DFT results

Task: estimate the r²SCAN result for Ca2SiS4 in #4.
Answer: energy of formation -1.73 eV per atom